Computed values

Task: estimate the LAK on r2SCAN geometries result for an H atom (neighbours Zn at 1.73 Å (which has 3 O), In at 1.95 Å (4 O), In at 2.28 Å (5 O); nearest O at 2.87 and 2.89 Å) at an O vacancy holding one H (charge -1; as H on metal; the missing O was bonded to 3 In and 1 Zn; nearest metals Zn at 1.9 Å, In at 2.2 Å, In at 2.2 Å, In at 2.8 Å and Zn at 3.5 Å) in amorphous InGaZnO_x (In/Ga/Zn molar ratio 2/1/1) (remark: such values missed their lab check, which had only other elements; a learned potential made the glass; it may ionize in a larger cell; metals trap two of the electrons, and in HSE06 such forms are almost never as stable as charge +1).
Answer: quadrupolar coupling C_Q(²H) 0.041 MHz and electric field gradient asymmetry parameter 0.65

Task: estimate the LAK on r2SCAN geometries result for an H atom (neighbours Ga at 1.57 Å (which has 3 O), In at 2.06 Å (5 O); nearest O at 2.49 and 2.55 Å) at interstitial H (charge -1; as H on metal; nearest metals Ga at 1.6 Å, In at 2.1 Å, In at 2.7 Å, Zn at 3.3 Å and In at 3.4 Å) in a-InGaZnO4 (remark: such values missed their lab check, which had only other elements; a learned potential made the glass; usually not the lowest form at this charge).
Answer: quadrupolar coupling C_Q(²H) 0.087 MHz and electric field gradient asymmetry parameter 0.25

Q: What does LAK on r2SCAN geometries give for an H atom (neighbours In at 1.79 Å (which has 3 O), In at 2.06 Å (5 O); nearest O at 2.51 and 2.77 Å) at an O vacancy holding one H (charge +1; as H on metal; the missing O was bonded to 3 In; nearest metals In at 1.8 Å, In at 2.2 Å, In at 2.3 Å, In at 3.2 Å and In at 3.6 Å) in amorphous In-Ga-Zn oxide (In:Ga:Zn = 10:1:1) (remark: such values missed their lab check, which had only other elements; a learned potential made the glass)?
A: The quadrupolar coupling C_Q(²H) is 0.066 MHz and the electric field gradient asymmetry parameter is 0.32.

Task: estimate the r2SCAN result for an H atom (of a hydroxyl; nearest O at 0.989 and 1.84 Å; its O has In at 2.14 Å (which has 5 O), In at 2.25 Å (6 O)) at interstitial H (charge +1; as a hydroxyl; nearest metals In at 2.7 Å, In at 2.7 Å, In at 2.8 Å, In at 3.1 Å and In at 3.3 Å) in a-In2O3 (remark: such values missed their lab check, which had only other elements; a learned potential made the glass; includes a lasting rearrangement of the glass).
Answer: quadrupolar coupling C_Q(²H) 0.223 MHz and electric field gradient asymmetry parameter 0.03

Task: estimate the r2SCAN result for an H atom (neighbours Zn at 1.71 Å (which has 4 O), In at 1.88 Å (4 O); nearest O at 2.55 and 2.59 Å) at interstitial H (charge -1; as H on metal; nearest metals Zn at 1.7 Å, In at 1.9 Å, In at 2.8 Å, Zn at 3.0 Å and Zn at 3.2 Å) in amorphous InGaZnO_x (In/Ga/Zn molar ratio 3/1/2) (remark: such values missed their lab check, which had only other elements; a learned potential made the glass; usually not the lowest form at this charge; includes a lasting rearrangement of the glass).
Answer: quadrupolar coupling C_Q(²H) 0.051 MHz and electric field gradient asymmetry parameter 0.57

Q: What does LAK on r2SCAN geometries give for an H atom (neighbours Ga at 1.55 Å (which has 3 O); nearest O at 2.65 and 2.65 Å) at an O vacancy holding one H (charge +1; as H on metal; the missing O was bonded to 2 Ga and 1 Zn; nearest metals Ga at 1.7 Å, Zn at 2.9 Å, Ga at 3.0 Å, Zn at 3.4 Å and Zn at 3.4 Å) in amorphous GaZnO_x (Ga/Zn = 1/2) (remark: such values missed their lab check, which had only other elements; a learned potential made the glass)?
A: The quadrupolar coupling C_Q(²H) is 0.079 MHz and the electric field gradient asymmetry parameter is 0.01.

Task: estimate the LAK on r2SCAN geometries result for an H atom (neighbours Zn at 1.58 Å (which has 3 O), Zn at 1.68 Å (4 O); nearest O at 2.51 and 2.51 Å) at an O vacancy holding two H (charge 0; as two H on metals; the missing O was bonded to 1 Ga and 3 Zn; nearest metals Ga at 1.9 Å, Zn at 2.0 Å, Zn at 2.0 Å, Zn at 2.3 Å and Ga at 3.4 Å) in amorphous InGaZnO_x (In/Ga/Zn molar ratio 1/3/6) (remark: such values missed their lab check, which had only other elements; a learned potential made the glass).
Answer: quadrupolar coupling C_Q(²H) 0.071 MHz and electric field gradient asymmetry parameter 0.48

Task: estimate the LAK on r2SCAN geometries result for an H atom (of a hydroxyl; nearest O at 0.985 and 1.86 Å; its O has Zn at 1.96 Å (which has 4 O), In at 2.11 Å (6 O)) at an O vacancy holding two H (charge +2; as one H on metal and a hydroxyl; the missing O was bonded to 2 Ga and 1 Zn; nearest metals Ga at 1.7 Å, Zn at 1.9 Å, Ga at 2.5 Å, Ga at 3.1 Å and In at 3.5 Å) in amorphous In-Ga-Zn oxide (In:Ga:Zn = 1:3:2) (remark: such values missed their lab check, which had only other elements; a learned potential made the glass).
Answer: quadrupolar coupling C_Q(²H) 0.233 MHz and electric field gradient asymmetry parameter 0.06

Q: What does r2SCAN give for an H atom (neighbours Zn at 1.68 Å (which has 3 O), Zn at 2.01 Å (4 O), Zn at 2.16 Å (4 O); nearest O at 2.55 and 2.70 Å) at interstitial H (charge -1; as H on metal; nearest metals Zn at 1.7 Å, Zn at 2.0 Å, Zn at 2.2 Å, Zn at 3.0 Å and Ga at 3.2 Å) in amorphous Ga-Zn oxide (Ga:Zn = 1:5) (remark: such values missed their lab check, which had only other elements; a learned potential made the glass; usually not the lowest form at this charge)?
A: The quadrupolar coupling C_Q(²H) is 0.038 MHz and the electric field gradient asymmetry parameter is 0.16.

Q: What does HSE06 on r2SCAN geometries give for an H atom (of a hydroxyl; nearest O at 0.995 and 1.82 Å; its O has In at 2.23 Å (which has 5 O), In at 2.26 Å (6 O), In at 2.31 Å (5 O)) at interstitial H (charge +1; as a hydroxyl; nearest metals In at 2.6 Å, In at 2.6 Å, In at 2.7 Å, Ga at 2.8 Å and In at 3.0 Å) in amorphous InGaZnO_x (In/Ga/Zn molar ratio 4/2/3) (remark: such values missed their lab check, which had only other elements; a learned potential made the glass)?
A: The quadrupolar coupling C_Q(²H) is 0.208 MHz and the electric field gradient asymmetry parameter is 0.06.

Task: estimate the r2SCAN result for an H atom (of a hydroxyl; nearest O at 0.967 and 2.45 Å; its O has In at 2.21 Å (which has 6 O), In at 2.28 Å (6 O)) at an O vacancy holding two H (charge +2; as one H on metal and a hydroxyl; the missing O was bonded to 2 In and 2 Zn; nearest metals In at 2.0 Å, Zn at 2.1 Å, In at 2.7 Å, Zn at 3.3 Å and Zn at 3.4 Å) in amorphous InZnO_x (In/Zn = 2/1) (remark: such values missed their lab check, which had only other elements; a learned potential made the glass).
Answer: quadrupolar coupling C_Q(²H) 0.304 MHz and electric field gradient asymmetry parameter 0.01

Q: What does r2SCAN give for an H atom (neighbours Ga at 1.54 Å (which has 3 O); nearest O at 2.35 and 2.60 Å) at interstitial H (charge -1; as H on metal; nearest metals Ga at 1.5 Å, Ga at 2.5 Å, In at 2.6 Å, In at 3.0 Å and In at 3.1 Å) in amorphous InGaZnO_x (In/Ga/Zn molar ratio 2/2/1) (remark: such values missed their lab check, which had only other elements; a learned potential made the glass; usually not the lowest form at this charge; includes a lasting rearrangement of the glass)?
A: The quadrupolar coupling C_Q(²H) is 0.084 MHz and the electric field gradient asymmetry parameter is 0.06.

Task: estimate the HSE06 on r2SCAN geometries result for an H atom (neighbours Ga at 1.59 Å (which has 3 O), In at 1.86 Å (5 O); nearest O at 2.64 and 2.64 Å) at an O vacancy holding one H (charge -1; as H on metal; the missing O was bonded to 2 In and 1 Ga; nearest metals Ga at 1.8 Å, In at 2.2 Å, In at 2.2 Å, Ga at 3.4 Å and In at 3.5 Å) in amorphous InGaZnO_x (In/Ga/Zn molar ratio 2/3/1) (remark: such values missed their lab check, which had only other elements; a learned potential made the glass; it may ionize in a larger cell; metals trap two of the electrons, and in HSE06 such forms are almost never as stable as charge +1; includes a lasting rearrangement of the glass).
Answer: quadrupolar coupling C_Q(²H) 0.112 MHz and electric field gradient asymmetry parameter 0.09

Q: What does r2SCAN give for an H atom (neighbours Zn at 1.75 Å (which has 3 O), In at 1.90 Å (5 O); nearest O at 2.61 and 2.67 Å) at an O vacancy holding two H (charge 0; as two H on metals; the missing O was bonded to 2 In, 1 Ga and 1 Zn; nearest metals Ga at 2.0 Å, In at 2.4 Å, Zn at 2.4 Å, In at 2.5 Å and In at 3.2 Å) in amorphous InGaZnO_x (In/Ga/Zn molar ratio 4/1/1) (remark: such values missed their lab check, which had only other elements; a learned potential made the glass)?
A: The quadrupolar coupling C_Q(²H) is 0.065 MHz and the electric field gradient asymmetry parameter is 0.07.

Q: What does r2SCAN give for an H atom (neighbours Ga at 1.67 Å (which has 4 O), Ga at 1.80 Å (4 O); nearest O at 2.33 and 2.37 Å) at an O vacancy holding two H (charge 0; as two H on metals; the missing O was bonded to 4 Ga; nearest metals Ga at 1.8 Å, Ga at 2.1 Å, Ga at 2.2 Å, Ga at 2.3 Å and Ga at 3.2 Å) in a-Ga2O3 (remark: such values missed their lab check, which had only other elements; a learned potential made the glass; the sign means little, as η is near 1)?
A: The quadrupolar coupling C_Q(²H) is 0.050 MHz and the electric field gradient asymmetry parameter is 0.90.

Task: estimate the HSE06 on r2SCAN geometries result for an H atom (neighbours Zn at 1.67 Å (which has 3 O), In at 1.84 Å (4 O); nearest O at 2.73 and 2.84 Å) at interstitial H (charge -1; as H on metal; nearest metals Zn at 1.7 Å, In at 1.8 Å, In at 3.1 Å, Zn at 3.1 Å and In at 3.3 Å) in amorphous InZnO_x (In/Zn = 1/1) (remark: such values missed their lab check, which had only other elements; a learned potential made the glass; usually not the lowest form at this charge; includes a lasting rearrangement of the glass).
Answer: quadrupolar coupling C_Q(²H) 0.085 MHz and electric field gradient asymmetry parameter 0.13

Q: What does r2SCAN give for an H atom (of a hydroxyl; nearest O at 1.030 and 1.49 Å; its O has Zn at 1.95 Å (which has 4 O), Zn at 1.98 Å (4 O), In at 2.28 Å (4 O)) at interstitial H (charge -1; as a hydroxyl; nearest metals Zn at 2.3 Å, Zn at 2.3 Å, Zn at 2.4 Å, Zn at 2.5 Å and Zn at 2.7 Å) in amorphous InZnO_x (In/Zn = 1/3) (remark: such values missed their lab check, which had only other elements; a learned potential made the glass; it may ionize in a larger cell; metals trap two of the electrons, and in HSE06 such forms are almost never as stable as charge +1; includes a lasting rearrangement of the glass)?
A: The quadrupolar coupling C_Q(²H) is 0.133 MHz and the electric field gradient asymmetry parameter is 0.10.

Q: What does LAK on r2SCAN geometries give for an H atom (neighbours Zn at 1.58 Å (which has 3 O), In at 2.14 Å (5 O); nearest O at 2.38 and 2.67 Å) at an O vacancy holding one H (charge -1; as H on metal; the missing O was bonded to 1 In and 2 Zn; nearest metals Zn at 1.6 Å, Zn at 1.9 Å, In at 2.0 Å, Zn at 3.0 Å and Zn at 3.1 Å) in amorphous InGaZnO_x (In/Ga/Zn molar ratio 1/1/2) (remark: such values missed their lab check, which had only other elements; a learned potential made the glass; it may ionize in a larger cell; metals trap two of the electrons, and in HSE06 such forms are almost never as stable as charge +1)?
A: The quadrupolar coupling C_Q(²H) is 0.078 MHz and the electric field gradient asymmetry parameter is 0.06.

Task: estimate the HSE06 on r2SCAN geometries result for an H atom (neighbours In at 1.74 Å (which has 4 O), In at 2.35 Å (4 O); nearest O at 2.85 and 2.97 Å) at an O vacancy holding two H (charge 0; as two H on metals; the missing O was bonded to 3 In; nearest metals In at 2.0 Å, In at 2.3 Å, In at 2.8 Å, Zn at 3.5 Å and Zn at 3.6 Å) in amorphous InZnO_x (In/Zn = 1/5) (remark: such values missed their lab check, which had only other elements; a learned potential made the glass).
Answer: quadrupolar coupling C_Q(²H) 0.064 MHz and electric field gradient asymmetry parameter 0.12

Task: estimate the LAK on r2SCAN geometries result for an H atom (neighbours Ga at 1.74 Å (which has 4 O), Zn at 1.77 Å (3 O); nearest O at 2.52 and 2.77 Å) at an O vacancy holding one H (charge +1; as H on metal; the missing O was bonded to 1 In, 1 Ga and 2 Zn; nearest metals Ga at 1.9 Å, Zn at 2.0 Å, In at 2.5 Å, Zn at 2.6 Å and Zn at 3.3 Å) in amorphous InGaZnO_x (In/Ga/Zn molar ratio 1/1/4) (remark: such values missed their lab check, which had only other elements; a learned potential made the glass).
Answer: quadrupolar coupling C_Q(²H) 0.046 MHz and electric field gradient asymmetry parameter 0.67

Task: estimate the r2SCAN result for an H atom (of a hydroxyl; nearest O at 0.991 and 1.73 Å; its O has Zn at 2.04 Å (which has 4 O), Zn at 2.11 Å (4 O), In at 2.30 Å (5 O)) at an O vacancy holding two H (charge +2; as one H on metal and a hydroxyl; the missing O was bonded to 2 In and 1 Zn; nearest metals In at 2.0 Å, In at 2.1 Å, Zn at 2.3 Å, In at 3.2 Å and Zn at 3.3 Å) in amorphous InGaZnO_x (In/Ga/Zn molar ratio 5/1/3) (remark: such values missed their lab check, which had only other elements; a learned potential made the glass).
Answer: quadrupolar coupling C_Q(²H) 0.215 MHz and electric field gradient asymmetry parameter 0.04

Q: What does r2SCAN give for an H atom (neighbours Ga at 1.71 Å (which has 4 O), In at 2.12 Å (5 O); nearest O at 2.56 and 2.61 Å) at an O vacancy holding one H (charge +1; as H on metal; the missing O was bonded to 3 In and 1 Ga; nearest metals Ga at 1.9 Å, In at 2.2 Å, In at 2.4 Å, In at 2.5 Å and Ga at 3.4 Å) in amorphous InGaZnO_x (In/Ga/Zn molar ratio 2/1/2) (remark: such values missed their lab check, which had only other elements; a learned potential made the glass)?
A: The quadrupolar coupling C_Q(²H) is 0.042 MHz and the electric field gradient asymmetry parameter is 0.56.

Q: What does HSE06 on r2SCAN geometries give for an H atom (of a hydroxyl; nearest O at 1.007 and 1.71 Å; its O has In at 2.18 Å (which has 5 O), In at 2.25 Å (5 O), In at 2.29 Å (6 O)) at interstitial H (charge +1; as a hydroxyl; nearest metals In at 2.5 Å, In at 2.7 Å, In at 2.7 Å, Ga at 2.8 Å and Ga at 2.9 Å) in amorphous InGaO_x (In/Ga = 3/1) (remark: such values missed their lab check, which had only other elements; a learned potential made the glass; includes a lasting rearrangement of the glass)?
A: The quadrupolar coupling C_Q(²H) is 0.181 MHz and the electric field gradient asymmetry parameter is 0.02.

Task: estimate the HSE06 on r2SCAN geometries result for an H atom (neighbours In at 1.86 Å (which has 4 O), Zn at 2.05 Å (3 O); nearest O at 2.73 and 2.82 Å) at an O vacancy holding two H (charge +2; as one H on metal and a hydroxyl; the missing O was bonded to 2 In and 2 Zn; nearest metals In at 2.0 Å, Zn at 2.2 Å, In at 2.4 Å, Zn at 2.7 Å and Zn at 3.1 Å) in amorphous InGaZnO_x (In/Ga/Zn molar ratio 3/1/1) (remark: such values missed their lab check, which had only other elements; a learned potential made the glass).
Answer: quadrupolar coupling C_Q(²H) 0.039 MHz and electric field gradient asymmetry parameter 0.52